First-principles data

Within hybrid DFT (HSE06), F on O's site next to a vacancy of O in HfO2 [Pca21] (charge 0, spin 1/2, on the O site with 3 Hf at a mean 2.10 Å and the O site with 4 Hf at a mean 2.18 Å, about C1 symmetry, nucleus: Hf with 6 O at 2.06 to 2.22 Å, 3.25 Å from the atom with the most spin) (remark: the electron may be partly the host's own) is found to have an atomic spin population (Voronoi partitioning) of 0.113 electrons, a p contribution to the site's PAW-sphere spin magnetisation of 0.002 electrons and a d-projected spin magnetization within the atom's PAW sphere of 0.076 electrons. A $\mathrm{Cr_{i}}$-$\mathrm{In_{Si}}$ pair in diamond cubic elemental silicon (charge 0, spin 5/2, about C3v symmetry, nucleus: Si with 4 Si at 2.32 to 2.36 Å, 4.82 Å from the atom with the most spin, mean of 3 alike) was studied in DD-PBE0 on HSE06 geometries, where its atomic spin population (Voronoi partitioning) equals 0.020 electrons. Within r2SCAN on HSE06 geometries, P on Si's site next to a vacancy of C in 3C-SiC [F-43m] (3C polytype, charge +2, spin 1/2, about C3v symmetry, nucleus: Si with 4 C at 1.87 to 1.91 Å, 3.03 Å from the atom with the most spin, mean of 3 alike) is found to have an atomic spin population (Voronoi partitioning) of 0.017 electrons. Within r2SCAN on HSE06 geometries, a $\mathrm{Sc_{Hf}}$-$\mathrm{Al_{Hf}}$ pair in HfZrO$_4$ (hafnium zirconate) [Pc] (polar orthorhombic phase, Hf and Zr in alternate (001) planes, charge -1, spin 1/2, about C1 symmetry, nucleus: Hf with 7 O at 2.03 to 2.31 Å, 4.81 Å from the atom with the most spin) (remark: this charge is never the stable one) is found to have an atomic spin population (Voronoi partitioning) of 0.001 electrons. Within PBEsol on HSE06 geometries, a $\mathrm{Mo_{Al}}$ center in alpha-aluminum(III) oxide (charge +1, spin 1, about C1 symmetry, nucleus: Mo with 6 O at 1.94 to 2.05 Å, part of the defect and with the most spin) is found to have an atomic spin population (Voronoi partitioning) of 1.498 electrons. A $\mathrm{Zr_{La}}$-$\mathrm{F_{O}}$ pair in hexagonal lanthanum sesquioxide [P$\bar{3}$m1] (charge -1, spin 1/2, on the O site with 6 La at a mean 2.73 Å, about C1 symmetry, nucleus: La with 7 O at 2.30 to 2.92 Å, 3.68 Å from the atom with the most spin) was studied in hybrid DFT (HSE06) (remark: the cell is far too small for this state), where its atomic spin population (Voronoi partitioning) equals 0.089 electrons, its PAW-sphere s spin population of the atom equals 0.001 electrons, its p contribution to the site's PAW-sphere spin magnetisation equals 0.004 electrons, its d-projected spin magnetization within the atom's PAW sphere equals 0.035 electrons and its atomic f spin population ρ$_f$ (PAW sphere) equals 0.008 electrons. A $\mathrm{Sn_{Ga}}$-$\mathrm{O_{As}}$ pair in ZB gallium monoarsenide (charge +1, spin 1/2, about C3v symmetry, nucleus: As with 4 Ga at 2.44 to 2.46 Å, 4.81 Å from the atom with the most spin, mean of 3 alike) was studied in PBEsol on HSE06 geometries (remark: this charge is never the stable one), where its atomic spin population (Voronoi partitioning) equals 0.003 electrons. Within hybrid DFT (HSE06), a $\mathrm{Cu_{Ge}}$ center in diamond-cubic germanium [Fd$\bar{3}$m] (at the measured lattice, charge -1, spin 1, about C3v symmetry, nucleus: Ge with 4 Ge at 2.45 to 2.46 Å, 6.15 Å from the atom with the most spin, mean of 6 alike) (remark: the ground state is unsure; probably depends on the cell's size; sensitive to the k-mesh) is found to have an atomic spin population (Voronoi partitioning) of 0.034 electrons, a PAW-sphere s spin population of the atom of 0.002 electrons, a p contribution to the site's PAW-sphere spin magnetisation of 0.020 electrons and a d-projected spin magnetization within the atom's PAW sphere of 0.001 electrons. A $\mathrm{F_{i}}$-$\mathrm{Ti_{Zr}}$ pair in monoclinic zirconium(IV) oxide [P2$_1$/c] (charge -2, spin 1/2, about C1 symmetry, nucleus: F with 3 Zr at 2.21 to 2.38 Å and 5 O at 2.30 to 2.53 Å, part of the defect, 3.26 Å from the atom with the most spin) was studied in r2SCAN on HSE06 geometries, where its atomic spin population (Voronoi partitioning) equals 0.004 electrons. Within PBEsol on HSE06 geometries, a $\mathrm{Hf_{Y}}$-$\mathrm{F_{O}}$ pair in bixbyite yttrium sesquioxide (charge -1, spin 1/2, on the Y site with 6 O at a mean 2.28 Å, about C1 symmetry, nucleus: Y with 6 O at 2.24 to 2.38 Å, 3.71 Å from the atom with the most spin) is found to have an atomic spin population (Voronoi partitioning) of 0.125 electrons. Within DD-PBE0 on HSE06 geometries, a $\mathrm{H_{i}}$-$\mathrm{Zn_{Sn}}$ pair in rutile tin(IV) oxide [P4$_2$/mnm] (charge 0, spin 1/2, about C1 symmetry, nucleus: Sn with 6 O at 1.99 to 2.16 Å, 2.16 Å from the atom with the most spin) is found to have an atomic spin population (Voronoi partitioning) of -0.006 electrons. Within r2SCAN on HSE06 geometries, N on P's site next to S on P's site in zinc-blende GaP [F-43m] (charge 0, spin 1/2, about Cs symmetry, nucleus: P with 4 Ga at 2.35 to 2.43 Å, 2.43 Å from the atom with the most spin, mean of 2 alike) (remark: this charge is never the stable one) is found to have an atomic spin population (Voronoi partitioning) of 0.045 electrons. A $\mathrm{V_{Al}}$-$\mathrm{Y_{Al}}$ pair in w-aluminium nitride (charge -2, spin 1/2, about Cs symmetry, nucleus: Y with 4 N at 2.17 to 2.26 Å, part of the defect, 4.51 Å from the atom with the most spin) was studied in PBEsol on HSE06 geometries, where its atomic spin population (Voronoi partitioning) equals 0.003 electrons. A $\mathrm{Tc_{Si}}$ center in quartz (silicon(IV) oxide) [P3$_2$21] (charge -1, spin 2, about C2 symmetry, nucleus: Si with 4 O at 1.58 to 1.63 Å, 3.19 Å from the atom with the most spin, mean of 2 alike) was studied in r2SCAN on HSE06 geometries, where its atomic spin population (Voronoi partitioning) equals 0.012 electrons. A $\mathrm{Os_{Si}}$ center in β-trisilicon tetranitride (charge +2, spin 1, about Cs symmetry, nucleus: Si with 4 N at 1.71 to 1.79 Å, 3.1 Å from the atom with the most spin, mean of 2 alike) was studied in hybrid DFT (HSE06) (remark: the ground state is unsure), where its atomic spin population (Voronoi partitioning) equals 0.010 electrons, its PAW-sphere s spin population of the atom equals 0.001 electrons, its p contribution to the site's PAW-sphere spin magnetisation equals 0.002 electrons and its d-projected spin magnetization within the atom's PAW sphere equals 0.004 electrons. A $\mathrm{Zr_{C}}$ center in diamond (carbon) (charge +1, spin 1/2, about Cs symmetry, nucleus: C with 4 C at 1.51 to 1.55 Å, 2.19 Å from the atom with the most spin, mean of 2 alike) was studied in r2SCAN on HSE06 geometries, where its atomic spin population (Voronoi partitioning) equals 0.012 electrons. Within hybrid DFT (HSE06), a $\mathrm{V_{N}}$-$\mathrm{Si_{B}}$ pair in h-boron nitride [P6$_3$/mmc] (at the measured lattice, charge +1, spin 1/2, about C2 symmetry, nucleus: Si with 2 N at 1.71 Å, part of the defect, 2.21 Å from the atom with the most spin) is found to have an atomic spin population (Voronoi partitioning) of 0.169 electrons, a PAW-sphere s spin population of the atom of -0.013 electrons, a p contribution to the site's PAW-sphere spin magnetisation of 0.049 electrons and a d-projected spin magnetization within the atom's PAW sphere of 0.042 electrons. Within r2SCAN on HSE06 geometries, P on Si's site next to P on Si's site in ZrSiO4 [I41/amd] (charge +1, spin 1/2, about Cs symmetry, nucleus: P with 4 O at 1.52 to 1.55 Å, part of the defect, 3.7 Å from the atom with the most spin) (remark: this charge is never the stable one) is found to have an atomic spin population (Voronoi partitioning) of 0.011 electrons.